## Sc2SiI2 (R-3m, no. 166), start: HSE06
G0W0 from HSE06 results
lowest direct QP gap from one-shot GW starting from HSE06: 1.19 eV
difference between the lowest direct and fundamental band gaps (E_dir − E_g) from G₀W₀ on top of HSE06: 0.65 eV

## CdAs2 (I4122, no. 98), start: HSE06
G0W0 from HSE06 results
lowest direct QP gap from one-shot GW starting from HSE06: 1.50 eV
difference between the lowest direct and fundamental band gaps (E_dir − E_g) from G₀W₀ on top of HSE06: 0.53 eV